Computed values

| compound | symmetry | system | method | WF [eV] |
|---|---|---|---|---|
| (110)-oriented TiIrZnGa surface | F-43m | 8.6 Å film | MS-PBEl | 4.39 |
| (0001)-oriented Co4Ni3 surface | P6_3/m | 5.9 Å film | r²SCAN | 4.94 |
| (001)-oriented ScZr2Co surface | Pnma | 8.5 Å film | GGA-PBEsol | 3.90 |
| Nb2W8Mo | C2/m | (001) surface, 6.8 Å film | r²SCAN | 3.84 |